formula  symmetry  system  theory  net magnetic moment of the vacancy supercell relative to the pristine supercell [μB]
Ni17Ti6Ge7  No. 107  neutral vacant Ni site (VNi)  DFT-r2SCAN  0.00